- clean Cu(111), surface Cu atom (bonded to 9 Cu, and to Br of the adsorbate; level with the adsorbate-free surface's top heavy atom; one of 10 alike) beside reacted GeBr4 (split into Br2Ge (on Cu) and 2 × Br (on Cu)), at a coverage of 1.14/nm²: r2SCAN+rVV10 (remark: other products may be lower) smallest bonded Cu–Cu distance 2.48 Å, longest Cu–Cu bond length 2.57 Å, interatomic distance of the Cu-Br bond (substrate to adsorbate) 2.78 Å